* ordered In0.375Ga0.375Al0.25N in Pm: GFN1-xTB (tight binding) energy of mixing from Ga3AlN4 and In3AlN4 in the Pmc21 structure -49.61 meV/atom